RPBE gives Mo-doped Cu Σ5 (210)[001] symmetric tilt grain boundary (fcc) (0.86 nm² per solute atom) (remark: only its sign in r2SCAN was checked against measurements) an effect of solute on work of separation, per solute atom, Rice-Wang (positive = cohesion-enhancing, negative = embrittling), without solute rearrangement to other surface sites of 1.07 eV.
RPBE predicts that H at the Σ3 (110) twist grain boundary in bcc Mo (one solute atom per 0.84 nm²) (remark: only its sign in r2SCAN was checked against measurements) has a change in Griffith work of interfacial separation per solute atom (Rice-Wang, negative if embrittling), solute at the energetically preferred site on either fracture surface of -0.79 eV.